Simulation summary

At the DFT-r2SCAN level, an O atom (bonded to 2 In and 1 Zn; to 2 In and 2 Zn without the defect; 3.29 Å from the defect) at an O vacancy (charge +2; the missing O was bonded to 2 In and 1 Ga; nearest metals Ga at 2.4 Å, In at 2.6 Å, Ga at 3.2 Å, In at 3.3 Å and Zn at 3.4 Å) in amorphous InGaZnO_x (In/Ga/Zn molar ratio 3/1/2) (remark: not checked against measurements; a learned potential made the glass; without the cell's charged background, about 0.2 eV higher per unit of positive charge; with the core hole its sign may differ) shows an O 1s BE shift (initial state only) vs. mean O BE of the defect-free film of -0.15 eV and a ΔEB(O 1s, initial state) with respect to the same site in the defect-free cell of -0.14 eV.
According to DFT-r2SCAN, an O atom (bonded to 3 In; 3.15 Å from the defect) at an O vacancy (charge +2; the missing O was bonded to 1 In, 1 Ga and 1 Zn; nearest metals In at 1.9 Å, Zn at 2.0 Å, Ga at 2.5 Å, Ga at 3.1 Å and Ga at 3.3 Å) in a-InGaZnO4 cooled at a rate of 270 × 10¹² K/s (remark: not checked against measurements; a learned potential made the glass; without the cell's charged background, about 0.2 eV higher per unit of positive charge; with the core hole its sign may differ) has an O 1s BE shift (initial state only) vs. mean O BE of the defect-free film of -0.52 eV and a ΔEB(O 1s, initial state) with respect to the same site in the defect-free cell of 0.07 eV.
At the DFT-r2SCAN level, an O atom (bonded to 2 Ga and 1 Zn; 2.75 Å from the defect) at interstitial H (charge -1; as H on metal; nearest metals In at 1.8 Å, Ga at 2.7 Å, Ga at 2.7 Å, Zn at 2.8 Å and Zn at 2.9 Å) in amorphous InGaZnO_x (In/Ga/Zn molar ratio 1/3/2) (remark: not checked against measurements; a learned potential made the glass; usually not the lowest form at this charge; without the cell's charged background, about 0.2 eV higher per unit of positive charge; with the core hole its sign may differ) shows an O 1s BE shift (initial state only) vs. mean O BE of the defect-free film of 0.32 eV and a ΔEB(O 1s, initial state) with respect to the same site in the defect-free cell of -0.13 eV.
According to DFT-r2SCAN, an O atom (of a hydroxyl; neighbours Zn at 2.02 Å (which has 4 O), Zn at 2.08 Å (4 O), Zn at 2.15 Å (4 O); H at 0.973 Å; 0.97 Å from the defect) at interstitial H (charge -1; as a hydroxyl; nearest metals Zn at 2.4 Å, Zn at 2.4 Å, Zn at 2.4 Å, Ga at 2.9 Å and Zn at 2.9 Å) in amorphous Ga-Zn oxide (Ga:Zn = 1:5) (remark: not checked against measurements; a learned potential made the glass; metals trap two of the electrons, and in HSE06 such forms are almost never as stable as charge +1; without the cell's charged background, about 0.2 eV higher per unit of positive charge; with the core hole its sign may differ) has an O 1s BE shift (initial state only) vs. mean O BE of the defect-free film of 1.41 eV and a ΔEB(O 1s, initial state) with respect to the same site in the defect-free cell of 1.31 eV.